Computed values

When Ca₃PClIBr (space group Pmmm, #47) is calculated with HSE06, the formation energy is -1.88 eV per atom.